First-principles data

In2Al3P3As2 [Imm2] by r2SCAN meta-GGA → lattice constant a 4.031 Å, unit cell dimension b 4.051 Å, lattice parameter c 28.68 Å
InAl$_{2}$NAs$_{2}$ [Cm, No. 8], N-site O (O$_{\mathrm{N}}$), 1 in 6 by r2SCAN meta-GGA → lattice constant a 12.69 Å, unit cell dimension b 3.855 Å, lattice parameter c 5.268 Å, relative change in mean atomic volume 1.992 %